Computed values

With GGA-PBE, we obtain for InGaAlP3 (space group P3m1) an elastic constant C<sub>13</sub> of 36.27 GPa, an elastic constant C<sub>33</sub> of 148.3 GPa and an elastic constant C<sub>44</sub> of 36.70 GPa.
With GGA-PBE, we obtain for intermetallic TaNbRu<sub>2</sub> (space group P4/mmm, #123) an elastic constant C<sub>13</sub> of 177.4 GPa, an elastic constant C<sub>33</sub> of 334.5 GPa and an elastic constant C<sub>44</sub> of 73.49 GPa.
Calculations on zinc silicon nitride (space group R3m, #160) with GGA-PBE yield an elastic constant C<sub>13</sub> of 80.68 GPa, an elastic constant C<sub>33</sub> of 340.9 GPa and an elastic constant C<sub>44</sub> of 75.40 GPa.
With GGA-PBEsol, we obtain for LaSc2BiO6 (space group R3) an elastic constant C<sub>13</sub> of 71.95 GPa, an elastic constant C<sub>33</sub> of 148.9 GPa and an elastic constant C<sub>44</sub> of 64.47 GPa.
Calculations on Al<sub>2</sub>AsSb (space group R3m, #160) with GGA-PBEsol yield an elastic constant C<sub>13</sub> of 33.08 GPa, an elastic constant C<sub>33</sub> of 120.0 GPa, an elastic constant C<sub>44</sub> of 28.99 GPa, a polycrystalline Poisson's ratio ν (Hill average) of 0.271, an empirically estimated Vickers hardness of 4.965 GPa and a v<sub>L</sub> (polycrystal) of 5.117 km s⁻¹.
Calculations on intermetallic CoCuAl (space group I4mm, #107) with GGA-PBEsol yield an elastic constant C<sub>13</sub> of 152.9 GPa, an elastic constant C<sub>33</sub> of 207.9 GPa, an elastic constant C<sub>44</sub> of 132.7 GPa, a polycrystalline Poisson's ratio ν (Hill average) of 0.300, a v<sub>L</sub> (polycrystal) of 6.279 km s⁻¹ and a transverse elastic wave velocity in the polycrystal of 3.358 km s⁻¹.
With rev-vdW-DF2, we obtain for WMoS2Se2 (space group P-6m2) an elastic constant C<sub>13</sub> of 11.35 GPa, an elastic constant C<sub>33</sub> of 52.09 GPa, an elastic constant C<sub>44</sub> of 17.40 GPa and a polycrystalline Poisson's ratio ν (Hill average) of 0.207.
Calculations on Ga<sub>2</sub>AlP<sub>2</sub>As (space group P3m1, #156) with GGA-PBEsol yield an elastic constant C<sub>13</sub> of 39.35 GPa, an elastic constant C<sub>33</sub> of 162.8 GPa and an elastic constant C<sub>44</sub> of 41.59 GPa.
With GGA-PBE, we obtain for the scandium indium nitride ScInN<sub>2</sub> (space group R-3m, #166) an elastic constant C<sub>13</sub> of 86.55 GPa, an elastic constant C<sub>33</sub> of 353.3 GPa and an elastic constant C<sub>44</sub> of 92.93 GPa.
Calculations on the mercury zinc sulfide HgZnS<sub>2</sub> (space group P3m1, #156) with GGA-PBEsol yield an elastic constant C<sub>13</sub> of 47.91 GPa, an elastic constant C<sub>33</sub> of 128.0 GPa and an elastic constant C<sub>44</sub> of 19.83 GPa.
With PBEsol+D3, we obtain for Na<sub>3</sub>Cl<sub>2</sub>Br (space group P-6m2, #187) an elastic constant C<sub>13</sub> of 11.92 GPa, an elastic constant C<sub>33</sub> of 54.12 GPa, an elastic constant C<sub>44</sub> of 9.15 GPa, a polycrystalline Poisson's ratio ν (Hill average) of 0.300, a v<sub>L</sub> (polycrystal) of 3.894 km s⁻¹ and a transverse elastic wave velocity in the polycrystal of 2.083 km s⁻¹.
With GGA-PBE, we obtain for RuNiAl2 (space group P4/mmm) an elastic constant C<sub>13</sub> of 113.5 GPa, an elastic constant C<sub>33</sub> of 310.1 GPa and an elastic constant C<sub>44</sub> of 107.1 GPa.
With GGA-PBE, we obtain for TiSi<sub>3</sub>C<sub>4</sub> (space group P3m1, #156) an elastic constant C<sub>13</sub> of 77.86 GPa, an elastic constant C<sub>33</sub> of 436.1 GPa and an elastic constant C<sub>44</sub> of 46.36 GPa.
With GGA-PBE, we obtain for SnSi<sub>5</sub>C<sub>6</sub> (space group P3m1, #156) an elastic constant C<sub>13</sub> of 49.80 GPa, an elastic constant C<sub>33</sub> of 484.4 GPa and an elastic constant C<sub>44</sub> of 136.4 GPa.
With PBE+D3(BJ), we obtain for the indium gallium selenide InGaSe<sub>3</sub> (space group R3m, #160) an elastic constant C<sub>13</sub> of 15.26 GPa, an elastic constant C<sub>33</sub> of 46.42 GPa, an elastic constant C<sub>44</sub> of 9.66 GPa and a polycrystalline Poisson's ratio ν (Hill average) of 0.289.
Calculations on La2YAlO6 (space group R-3) with GGA-PBE yield an elastic constant C<sub>13</sub> of 81.49 GPa, an elastic constant C<sub>33</sub> of 236.0 GPa, an elastic constant C<sub>44</sub> of 40.65 GPa and a polycrystalline Poisson's ratio ν (Hill average) of 0.338.
With rev-vdW-DF2, we obtain for ScSbSe<sub>2</sub>Te (space group R3m, #160) an elastic constant C<sub>13</sub> of 21.01 GPa, an elastic constant C<sub>33</sub> of 58.36 GPa, an elastic constant C<sub>44</sub> of 22.77 GPa and a polycrystalline Poisson's ratio ν (Hill average) of 0.239.
Calculations on GaVC2 (space group R3m) with GGA-PBEsol yield an elastic constant C<sub>13</sub> of 110.9 GPa, an elastic constant C<sub>33</sub> of 278.5 GPa, an elastic constant C<sub>44</sub> of 41.69 GPa, a polycrystalline Poisson's ratio ν (Hill average) of 0.351, a v<sub>L</sub> (polycrystal) of 7.138 km s⁻¹ and a transverse elastic wave velocity in the polycrystal of 3.417 km s⁻¹.
Calculations on Al<sub>5</sub>P<sub>4</sub>As (space group R3m, #160) with GGA-PBE yield an elastic constant C<sub>13</sub> of 40.09 GPa, an elastic constant C<sub>33</sub> of 158.1 GPa, an elastic constant C<sub>44</sub> of 40.23 GPa, a polycrystalline Poisson's ratio ν (Hill average) of 0.259, an empirically estimated Vickers hardness of 6.887 GPa and a v<sub>L</sub> (polycrystal) of 7.354 km s⁻¹.